When thermal ALD of Ir on Ir(211) from Ir(MeCp)(chd), then CH3OH (doses: 10 Pa for 2 s then 100 Pa for 10 s, with 5 s purges, chd: 1,3-cyclohexadiene) is calculated with a mean-field microkinetic model on optB88-vdW//rev-vdW-DF2 (worse than guessing on published processes) (remark: this model missed its lab check; every site acts as a step edge in the model; the precursor already loosens a ligand as it lands; the model has no sink for the precursor's carbon, so any that stays limits growth; unlimited, CVD-like growth from an endless supply of gas, with solid C favoured), the net GPC (Ir, 100 °C) is 0.81 atoms/nm², the net GPC (Ir, 200 °C) is 1.5 atoms/nm² and the net GPC (Ir, 400 °C) is 17 atoms/nm².